First-principles data

freestanding (111)-oriented ZrO₂ thin film 6 cation layers thick, cut from the ferroelectric orthorhombic Pca2_1 phase, polar axis c, with 1 × (OH⁻ added on the positive face and H⁺ added on the negative face), doped with 1 Al for Zr and 1 interstitial H per 46 Å² cell, dopants in the outermost cation layer at the polarization's positive face by PBEsol on r2SCAN+rVV10 geometries (remark: not checked against measurements) => solution energy E_sol of Al from corundum and H₂O, with release of monoclinic ZrO₂ -0.261 eV per Al
freestanding (111)-oriented HfO₂ thin film 6 cation layers thick, cut from the ferroelectric orthorhombic Pca2_1 phase, polar axis c, 1 OH⁻ on the positive face and 1 H⁺ on the negative face, with 2 Al for Hf and 1 O vacancy per 45 Å² cell, dopants in the middle layers by LDA on r2SCAN+rVV10 geometries (remark: not checked against measurements; the doped film is only metastable) => dopant solution energy with corundum Al2O3 and monoclinic HfO₂ as reservoirs 1.402 eV per Al
unsupported ultrathin film of rutile-phase TiO₂ (P42/mnm) consisting of 6 cation planes parallel to (110), 2×1 cell, bare, Al–F codoped (1 Al for Ti, 1 F for O) per 38 Å² cell, dopants in the outermost cation layer by r2SCAN+rVV10 (remark: not checked against measurements) => solution energy (taking up corundum and HF and giving off rutile TiO2 and H2O) -0.599 eV per Al, change in vacuum-level discontinuity on dopant incorporation (surface near the dopants minus remote surface) -0.08 eV